Computed values

Formula, Symmetry, Case, Theory, Remark, Result
amorphous In-Zn-O with In:Zn = 1:3, -, "Zn atom (bonded to 4 O; to 5 O without the defect; 2.45 Å from the defect) at an O vacancy (charge +2; the missing O was bonded to 2 In and 2 Zn; nearest metals Zn at 1.8 Å, Zn at 2.4 Å, In at 2.6 Å, Zn at 2.6 Å and In at 2.7 Å)", LAK on r2SCAN geometries, such values missed their lab check; a learned potential made the glass, ⁶⁷Zn quadrupole coupling C_Q (eQV_zz/h) 22.1 MHz
LuPtSi, Pnma, "r2SCAN structure, axes b < a < c", r2SCAN + SOC + Boltzmann transport with a constant mean free path, the same calculation in r2SCAN missed its lab check; so anisotropic that a polycrystal's value can lie far from the mean, 1/(e·abs(mean RH)) at 295 K 2.14 ×10²² cm⁻³; Hall mobility μH at 295 K per nanometer of mean free path 1.60 cm² V⁻¹ s⁻¹
amorphous In-Zn oxide (In:Zn = 1:1), -, "O atom (neighbours Zn at 2.11 Å (which has 4 O), In at 2.12 Å (5 O), In at 2.15 Å (5 O), In at 2.22 Å (6 O); 3.47 Å from the defect) at an O vacancy (charge +1; the missing O was bonded to 3 In and 1 Zn; nearest metals Zn at 1.8 Å, In at 2.1 Å, In at 2.1 Å, In at 2.9 Å and In at 3.1 Å)", r2SCAN meta-GGA, a learned potential made the glass; it may ionize in a larger cell; this form is never the stable one in HSE06, site-projected s spin magnetisation (PAW sphere) 0.005 electrons; p-orbital spin population in the atom's PAW sphere 0.047 electrons
amorphous HfO2 sandwiched between TiN(001) electrodes with 5.2 additional O atoms/nm², -, "O atom (bonded to 1 H at 0.97 Å, 1 Ti at 2.20 Å and 2 Hf at 2.33 to 2.35 Å; bonded to the added H; 2.1 Å into the amorphous HfO2 from the electrode's outer plane) at H on O's site (2.6 Å into the amorphous HfO2 from the electrode's outer plane) in a stack", r2SCAN meta-GGA, "one small model of the interface; the stack has a lower, rebuilt form; atoms move off their sites", ground-state atoms-in-molecules (AIM) charge on O -1.32 e; number of extra electrons on the core-ionised atom in bands within approximately 1 eV of the Fermi level 0.00
amorphous Si3N4 with 4.3 NH2 and 4.3 NH per nm², -, "O atom (bonded to N and Si of the surface) of adsorbed atomic O, coverage 0.86 per nm²", r2SCAN+rVV10, "one small patch, and a learned potential made the glass; the surface is metastable, as it has a lower form; a bond of the surface opens", O–N bond length to the surface 1.48 Å; O–Si bond length to the surface 1.67 Å; height above the topmost non-hydrogen atom of the adsorbate-free surface -0.6 Å
surface reaction RhCl(CO)2(ads) + AlH2(ads) → Rh(CO)2(ads) + AlH2Cl(ads) on Al/Rh-terminated RhAl(110), -, -, r2SCAN+rVV10//rev-vdW-DF2, this method puts whole depositions too far uphill, ΔrE for separately adsorbed species -1.41 eV
bond scission of adsorbed CH3C(O)NCH2 that gives CH3C(O)NCH* and H* on rhodium (111), -, -, harmonic transition-state theory on r2SCAN+rVV10//rev-vdW-DF2, the same calculation in rev-vdW-DF2 missed its lab check on barriers; the slab's lower magnetic state isn't used, "log₁₀ of the forward rate constant kf (s⁻¹) at 200 °C 7.2; log₁₀ of the forward rate constant kf (s⁻¹) at 300 °C 8.3; log₁₀ of the forward rate constant kf (s⁻¹) at 400 °C 9.1; log10(k_rev/s⁻¹) at 300 °C, per site at unit coverages 7.1; log10 of the fraction of gas-phase collisions with the surface that lead to reaction at 300 °C 0.0"
alpha-Al2O3, R-3c, "Ge on Al's site next to a vacancy of Al, charge +1, spin 3/2, about C3 symmetry, nucleus: O with 4 Al at 1.84 to 2.02 Å, 2.74 Å from the atom with the most spin, mean of 3 alike", PBEsol on HSE06 geometries, a state with opposed spins is lower; the ground state is unsure, ¹⁷O isotropic hyperfine coupling constant -0.50 MHz; uniaxial hyperfine constant b of the oxygen-17 nucleus (A∥ = a + 2b) -1.59 MHz; ¹⁷O quadrupolar coupling constant CQ 1.65 MHz; site spin magnetisation (Voronoi-cell integration) 0.031 electrons
gaseous SnMe3F, -, name: fluorotrimethyltin, ωB97X-D3(BJ), -, center–ligand internuclear distance R(Sn–C) 2.120 Å; R_Sn–F 1.945 Å; smallest ∠(C–Sn–C) 114 degrees; θ_max(C–Sn–C) 115 degrees; C-Sn-F bond angle 104 degrees
rutile magnesium difluoride, -, boron interstitial, r2SCAN with HSE06 band edges, a lower state may be missing, "maximum stable charge state, q_max 3 e; lowest thermodynamically stable charge state -1 e"
"2×1-reconstructed Ge(001), otherwise H-terminated", -, "reaction SiH2I2(g) → SiH2I* + I* (dissociative adsorption) at the two atoms of one dimer (bare Ge and bare Ge), A = 2.56 nm² per surface cell", RPBE//r2SCAN+rVV10, r2SCAN+rVV10 missed its lab check on barriers, forward reaction barrier from the adsorbed state -0.06 eV; transition-state energy relative to the separated reactants 0.15 eV; reverse reaction barrier 1.26 eV; overall energy barrier (largest rise from any state to a later one) 0.20 eV
O vacancy occupied by two H in amorphous In-Zn oxide with In:Zn = 2:1, -, mean value over the sites, HSE06 (relaxed in HSE06), a learned potential made the glass; not checked against measurements; the RPA puts such levels lower in energy, "transition level ε(0/2+) measured down from the CBM -1.01 eV; +2/0 defect level depth below the conduction band edge (positive = below EC), after any hop to a lower-energy site in each charge state -0.95 eV"
InGaZnO4 in a low-density amorphous state at 5.53 g/cm³, -, "O atom (bonded to 2 In and 1 Ga; 2.77 Å from the defect) at an O vacancy holding one H (charge +1; as H on metal; the missing O was bonded to 1 In and 2 Ga; nearest metals Ga at 1.8 Å, Ga at 1.8 Å, In at 2.2 Å, Zn at 3.4 Å and In at 3.4 Å)", HSE06 on r2SCAN geometries, "such values missed their lab check; a learned potential made the glass; the sign means little, as η is near 1", ¹⁷O NMR quadrupolar coupling parameter C_Q 4.29 MHz
columbium, "Im-3m, no. 229", indium on a lattice site, PBEsol + defect scattering theory, -, dρ_0/dc (c → 0) 4.99 μΩ cm per at.%
cobalt–ligand bond scission Co(CH3N(CH3)CH2CHN(CH3)CH3)* → Co* + CH3N(CH3)CH2CHN(CH3)CH3* on Al/Co-terminated CoAl(110), -, -, harmonic transition-state theory on optB88-vdW//rev-vdW-DF2, the same calculation in rev-vdW-DF2 missed its lab check on barriers; the program warned about an electronic state, "log10(k_rev/s⁻¹) at 300 °C, per site at unit coverages 2.4"
amorphous In-Ga-Zn oxide (In:Ga:Zn = 5:1:6), -, "In atom (bonded to 5 O at 2.08 to 2.15 Å), defect-free, quenched sample 1", r2SCAN with semicore states, "such values missed their lab check, which had only other elements; a learned potential made the glass", ¹¹⁵In NMR quadrupolar coupling parameter C_Q 285 MHz
"Ge-substituted Pca2₁ Hf0.5Zr0.5O2, 6.25% of cation sites", -, "(001) film, +2% biaxial strain, one Hf15Zr15Ge2O64 SQS", r2SCAN+rVV10, -, mean Born dynamical charge of Ge 4.42 e; mean Born dynamical charge of Hf 5.25 e; mean Born dynamical charge of Zr 5.31 e; mean Born dynamical charge of O -2.61 e
"Ce-substituted Pca2₁ HfO2, 6.25% of cation sites", -, "(111) thin film under 0% epitaxial strain, equal biaxial, one Hf30Ce2O64 SQS supercell, single-domain, Cartesian 1 along the longest lattice vector of the polar cell, 3 along +P with fluorite as the zero of polarization", r2SCAN+rVV10, not checked against measurements, e33 -1.45 C/m2; e31 -1.54 C/m2; e32 -1.44 C/m2; e15 -0.20 C/m2; e24 0.64 C/m2
pristine Mo(110), -, "ordered monolayer of the amine C6H7N (R-NH2 → RNH2*, R = phenyl), coverage 4.09 molecules nm⁻², 2 per surface cell", optB88-vdW on rev-vdW-DF2 geometries, not checked against measurements; noisy by about 0.05 eV, work function of the bare surface 4.85 eV
wolfram, "Im-3m, no. 229", under [221] uniaxial tensile stress, r2SCAN meta-GGA, not checked against measurements, engineering strain corresponding to the ideal tensile strength 27.5 %
otherwise H-covered Si(001)-2×1, -, "reaction GeH3CH3(g) → GeH2CH3* + H* (dissociative adsorption) at the two atoms of one dimer (bare Si and bare Si), 2.36 nm² cell", HSE06-D3(BJ)//r2SCAN+rVV10, r2SCAN+rVV10 missed its lab check on barriers, forward reaction barrier from the adsorbed state 0.28 eV; transition-state energy relative to the separated reactants -0.35 eV; reverse reaction barrier 2.33 eV
"SiCl4 on a (2×2)-O overlayer at fcc hollows on Pt(111), θ_O = 1/4 ML", -, "not dissociated, surface concentration 0.94E14 cm-2", rev-vdW-DF2, "not checked against measurements; partly dissociated, with a bond stretched by over 18%; at best metastable, as a reacted form is lower in r2SCAN+rVV10; a bond of the surface opens", binding energy to the surface (negative if bound) -0.51 eV
Ruddlesden-Popper-type Sr4Ti3O10, -, "(001) film clamped to the lattice of SrVO3, space group Cmce, the ideal Ruddlesden-Popper cell's axes a ≤ b", DFT-LDA, the same calculation in PBEsol on the r2SCAN+rVV10 structure missed its lab check, ε∞ along a 5.82; optical dielectric constant along the b axis 5.82; ε∞ along c 5.48
gaseous MoOBr⁻, -, "triplet, anion of: bromooxomolybdenum", ωB97M-V//ωB97X-D3(BJ), "the singlet is spin-contaminated, so the true gap is probably about twice this; a ground state's spin is unsure", relative electronic energy of the singlet (triplet = 0) 0.35 eV